With PBE+D3(BJ), we obtain for Cl4 N4 Ti3 Zr1 (Cmm2) (remark: doubtful) a hole mass (harmonic mean over directions) of 0.388 m_e. Calculations on GeSi13 (R3m) (-1% biaxial strain in the (0001) plane) with PBE yield a hole mass (harmonic mean over directions) of 0.225 m_e, an energy relative to the unstrained cell of 2.692 meV/atom and a mean in-plane stress, positive in tension of -2.126 GPa. Calculations on ordered W$_{0.25}$Mo$_{0.75}$Te$_2$ (Pmm2) (+0.8% biaxial strain parallel to (010)) with rev-vdW-DF2 yield a hole mass (harmonic mean over directions) of 1.410 m_e, an energy relative to the unstrained cell of 1.419 meV/atom and a mean in-plane stress, positive in tension of 1.174 GPa. With r2SCAN, we obtain for Hf1 S8 Sn2 Zr1 (C2/m) (under uniaxial strain of +1% in the [010] direction, other dimensions fixed) (remark: doubtful) a hole mass (harmonic mean over directions) of 0.776 m_e. Calculations on Na3SbS4 (I-43m) (at 1 GPa) with PBEsol+D3(BJ) yield a hole mass (harmonic mean over directions) of 0.904 m_e. With SCAN, we obtain for SnZn3O4 (P3m1) a hole mass (harmonic mean over directions) of 0.887 m_e. With PW91, we obtain for a 2D sheet of Br1 Ga1 S1 a hole mass (harmonic mean over directions) of 0.448 m_e. Calculations on Hf2 O16 Si4 Sn1 Zr1 (Immm) with RPBE yield a hole mass (harmonic mean over directions) of 1.642 m_e. With r²SCAN+rVV10, we obtain for Al2 N1 P1 (P$\bar{6}$m2) (remark: doubtful) a hole mass (harmonic mean over directions) of 1.198 m_e. Calculations on GaAl6N7 (R3m) with PBEsol yield a hole mass (harmonic mean over directions) of 0.724 m_e. With PBEsol, we obtain for BaPbHf2O6 (P4/mmm) (remark: doubtful) a hole mass (harmonic mean over directions) of 1.496 m_e. Calculations on La1 Nb2 O8 Y1 (C2) with r2SCAN yield a hole mass (harmonic mean over directions) of 1.867 m_e. With PBE+D3(BJ), we obtain for CdBiO2Cl (P21/m) (+1% uniaxial strain along [001]) (remark: doubtful) a hole mass (harmonic mean over directions) of 2.027 m_e. Calculations on CuTaS3 (Pnma) (-2.25% uniaxial strain along [001]) with PBEsol (remark: doubtful) yield a hole mass (harmonic mean over directions) of 1.809 m_e. Calculations on Hg1 Se6 Zn5 (P3m1) with LDA (remark: doubtful: the gap is so narrow that the bands may be inverted) yield a hole mass (harmonic mean over directions) of 0.180 m_e. Calculations on YSc4InN6 (C2/m) (+0.8% biaxial strain in the (001) plane) with r2SCAN yield a hole mass (harmonic mean over directions) of 0.514 m_e, an energy relative to the unstrained cell of 1.991 meV/atom and a mean in-plane stress, positive in tension of 3.530 GPa.